crystal & space group & theory & remark & result \\
\hline
Nb6CrGa3N2 & R32 & DFT-r2SCAN & - & net spin moment 0.00 μB per atom \\
RuSi2O7 & P2 & r²SCAN+rVV10 & - & volume per atom 13.1 Å3/atom \\
Eu3Cu2Se4 & P-1 & DFT-HSE06 & the magnetic order is undecided & net spin moment 1.53 μB per atom \\
Au2(O2)F6 & P-31m & r²SCAN+rVV10 & - & ΔEf -0.72 eV per atom \\